DFT results

Within r²SCAN, InS in I4/mmm is found to have a percent a-axis strain at 1% volumetric strain of 0.37 and a percent change in lattice parameter c per 1% change in volume of 0.26.